[r2SCAN] Sc2Rh3Au3 (space group Pmmm): perceptual lightness L* = 82, redness (a*) = 0.00, yellowness (b*) = 1, metric chroma C*_ab = 1
[r2SCAN] Y6GaP2S3 (space group C2/m): perceptual lightness L* = 59, redness (a*) = 6, yellowness (b*) = 1, metric chroma C*_ab = 6
[r2SCAN] Zn₃Au₅Ag (space group P6₃/mcm, #193): perceptual lightness L* = 90, redness (a*) = 0.00, yellowness (b*) = 13, metric chroma C*_ab = 13
[r2SCAN] HoIrGe2 (space group Immm): perceptual lightness L* = 72, redness (a*) = 0.00, yellowness (b*) = 0.00, metric chroma C*_ab = 0.00
[r2SCAN] NiCoMn₆ (space group P4/mmm, #123): perceptual lightness L* = 83, redness (a*) = -2, yellowness (b*) = 6, metric chroma C*_ab = 6
[r2SCAN] PtFe₅ (space group Cmmm, #65): perceptual lightness L* = 80, redness (a*) = -2, yellowness (b*) = 5, metric chroma C*_ab = 5
[r2SCAN] Zr6AuIn (space group P4/mmm): perceptual lightness L* = 82, redness (a*) = 0.00, yellowness (b*) = 8, metric chroma C*_ab = 8
[r2SCAN] YLaCa₂ (space group P4mm, #99): perceptual lightness L* = 83, redness (a*) = -1, yellowness (b*) = 0.00, metric chroma C*_ab = 1
[r2SCAN] Sc3GaO (space group C2/m): perceptual lightness L* = 75, redness (a*) = 0.00, yellowness (b*) = 3, metric chroma C*_ab = 3
[r2SCAN] In₄PdIrSr₂ (space group Amm2, #38): perceptual lightness L* = 75, redness (a*) = 5, yellowness (b*) = 0.00, metric chroma C*_ab = 5
[r2SCAN] RuFeV₂ (space group P4/mmm, #123): perceptual lightness L* = 80, redness (a*) = 1, yellowness (b*) = -5, metric chroma C*_ab = 5
[r2SCAN] Cu₂Ni₃La (space group Cmmm, #65): perceptual lightness L* = 83, redness (a*) = 1, yellowness (b*) = 3, metric chroma C*_ab = 3
[r2SCAN] Sn₂Ta₂ZrHf (space group I4mm, #107): perceptual lightness L* = 76, redness (a*) = 2, yellowness (b*) = 2, metric chroma C*_ab = 3
[r2SCAN] AgOsTh₂ (space group P2₁/m, #11): perceptual lightness L* = 78, redness (a*) = 1, yellowness (b*) = 0.00, metric chroma C*_ab = 1
[r2SCAN] AlZn₅Pd₄ (space group C2/m, #12): perceptual lightness L* = 85, redness (a*) = 7, yellowness (b*) = 27, metric chroma C*_ab = 28
[r²SCAN+rVV10] La6SbP2Se3 (space group C2/m): perceptual lightness L* = 57, redness (a*) = -6, yellowness (b*) = -4, metric chroma C*_ab = 8